We ran r²SCAN on Sc4GeS2 (I41/amd) and found that its G-modulus is 51.7 GPa and its elastic modulus (E) is 131 GPa.

We ran HSE06 on CaO3Pt (No. 63) and found that its calculated minimum direct band gap is 3.21 eV and its calculated band gap with SOC is 3.14 eV.

When InPtTi6 (No. 225) is calculated with r²SCAN, the G-modulus is 34 GPa and the elastic modulus (E) is 93 GPa.

When PdSbSr (No. 187) is calculated with derived from ABINIT (r²SCAN) and from the RPA on formation and cohesion (on r²SCAN's orbitals), the abs(ΔEf(RPA) − ΔEf(DFT)) is 0.055 eV atom⁻¹.

We ran r²SCAN on FeLa3MnS7 (No. 173) and found that its maximum atomic magnetic moment μ_max is 4.23 Bohr magnetons, its μ_0M_s is 0.00 T and its min(E_non-FM) − EFM is -75 meV per magnetic atom.

When GaMnNi2 (No. 139) is calculated with r²SCAN, under hydrostatic pressure, the hydrostatic bulk modulus is 165 GPa.

When the (211) facet of Ir7Mo (No. 225) is calculated with r²SCAN, the E_surf is 3.0 J/m2.

We ran r²SCAN+U on Ni4O8Sr (No. 166) and found that its heat of formation is -1.3 eV atom⁻¹.

We ran HSE06 on Co2SiO4 (Imma) and found that its calculated minimum direct band gap is 3.91 eV, its crystallographic density Dx is 5.05 g/cm³ and its signed distance to the hull of all other phases (positive above) is 34 meV/atom. Experimentally, it has a density of 5.05 g/cm³ (beta (modified spinel)).

We ran AFQMC on cohesion (against r²SCAN) on AsCaLiO4 (No. 63) and found that its AFQMC correction to the cohesive energy is 0.00 eV atom⁻¹.

We ran r²SCAN on ordered Mg0.5Cd0.5Te (No. 115) and found that its heat of formation is -0.8 eV atom⁻¹.

We ran r²SCAN on the (10-1) facet of Ag2S3Si (No. 14) (remark: perhaps lowered by a distortion) and found that its E_surf is 0.3 J/m2.